First-principles data

Formula, Case, Method, Remark, Result
reaction Rh(EtCp)(chd)* → Rh(EtCp)* + chd* on Rh(111) precovered with 10.2 H per nm², "1.57 nm² cell, chd: 1,3-cyclohexadiene", harmonic transition-state theory on r2SCAN+rVV10//rev-vdW-DF2, "the same calculation in rev-vdW-DF2 missed its lab check on clean surfaces' barriers; the energy of spin polarization is rev-vdW-DF2's; DFT didn't follow the whole path; the slab's lower magnetic state isn't used; may be too fast, as any rise to the separated fragments isn't counted", "base-10 logarithm of the forward reaction rate constant in s⁻¹ at 200 °C -10.7; base-10 logarithm of the forward reaction rate constant in s⁻¹ at 300 °C -7.0; base-10 logarithm of the forward reaction rate constant in s⁻¹ at 400 °C -4.4; base-10 logarithm of the reaction probability per incident gas molecule at 300 °C, if not blocked by the layer -10.3"
reaction Ir(CH2CHCHCH2)(Cp)* + O* → Ir(cyclo[CCHCHCHCH])(CH2CHCHCH2)* + OH* on Ir(111) precovered with 7.4 O per nm², 1.61 nm² cell, harmonic transition-state theory on r2SCAN+rVV10//rev-vdW-DF2, "the same calculation in rev-vdW-DF2 missed its lab check on clean surfaces' barriers; may be too fast, as any rise to the separated fragments isn't counted", "log10 k_fwd (s⁻¹ per site, unit coverages) at 200 °C 5.1; log10 k_fwd (s⁻¹ per site, unit coverages) at 300 °C 6.5; log10 k_fwd (s⁻¹ per site, unit coverages) at 400 °C 7.6"
surface reaction HCOOH_ads → CHOH_ads + O_ads on Ru(10-15) with 5.9 × 10¹⁴ cm⁻² of preadsorbed C2H5, 1.35 nm² cell, harmonic transition-state theory on RPBE//rev-vdW-DF2, "the layer rearranges into a higher form than its reference, and a lower one may exist; the layer has a lower arrangement that the search missed; the search may have missed a lower arrangement of the layer; the reactant is unbound in this method, so this means little", base-10 logarithm of the forward reaction rate constant in s⁻¹ at 200 °C -0.2; base-10 logarithm of the forward reaction rate constant in s⁻¹ at 300 °C 2.0; base-10 logarithm of the forward reaction rate constant in s⁻¹ at 400 °C 3.6
"Al(CH3)2Cl* → Al(CH3)Cl* + CH3* on the (110) face of NiAl, Al/Ni-terminated, with 1.2 iPr-amd nm⁻² preadsorbed", "1.64 nm² cell, iPr-amd: N,N'-diisopropylacetamidinate", harmonic transition-state theory on rev-vdW-DF2, "this method missed its lab check on clean surfaces' barriers; the barrier may be too high, as the path starts above the reactants' lowest state; the saddle has no imaginary mode on a rigid slab; may be too fast, as any rise to the separated fragments isn't counted", "base-10 logarithm of the forward reaction rate constant in s⁻¹ at 200 °C 8.3; base-10 logarithm of the forward reaction rate constant in s⁻¹ at 300 °C 9.1; base-10 logarithm of the forward reaction rate constant in s⁻¹ at 400 °C 9.6; base-10 logarithm of the reaction probability per incident gas molecule at 300 °C, if not blocked by the layer -1.4"
reaction MoO2(acac)2* → MoO2(acac)* + acac* on Mo(110) precovered with 9.1 O per nm², "1.75 nm² cell, acac: acetylacetonate", harmonic transition-state theory on rev-vdW-DF2, "this method missed its lab check on clean surfaces' barriers; the barrier may be too high, as the path starts above the reactants' lowest state; DFT didn't follow the whole path; may be too fast, as any rise to the separated fragments isn't counted", "base-10 logarithm of the forward reaction rate constant in s⁻¹ at 200 °C 2.0; base-10 logarithm of the forward reaction rate constant in s⁻¹ at 300 °C 4.2; base-10 logarithm of the forward reaction rate constant in s⁻¹ at 400 °C 5.7; base-10 logarithm of the reaction probability per incident gas molecule at 300 °C, if not blocked by the layer 0.0"
the reaction Ru(acac)2(CO)2* + H* → Ru(acac)(CO)2* + Hacac* on Al-terminated RuAl(100), "Hacac: acetylacetone (enol), acac: acetylacetonate", harmonic transition-state theory on r2SCAN+rVV10//rev-vdW-DF2, "the same calculation in rev-vdW-DF2 missed its lab check on barriers; the barrier may be too low, as DFT didn't follow the whole path; the barrier may be far too high, as the path may not begin at the reactant's lowest pose; only an estimate, as no saddle converged", "log10 k_fwd (s⁻¹ per site, unit coverages) at 200 °C -3.6; log10 k_fwd (s⁻¹ per site, unit coverages) at 300 °C -0.5; log10 k_fwd (s⁻¹ per site, unit coverages) at 400 °C 1.8"
adsorbed CHNH splitting into adsorbed CH and NH on θ-CuAl2(101) (Al/Cu-terminated), -, harmonic transition-state theory on optB88-vdW//rev-vdW-DF2, the same calculation in rev-vdW-DF2 missed its lab check on barriers, base-10 logarithm of the forward reaction rate constant in s⁻¹ at 200 °C 0.5; base-10 logarithm of the forward reaction rate constant in s⁻¹ at 300 °C 2.7; base-10 logarithm of the forward reaction rate constant in s⁻¹ at 400 °C 4.2; log10 of the reverse reaction rate per site in s⁻¹ at unit coverages and 300 °C -2.4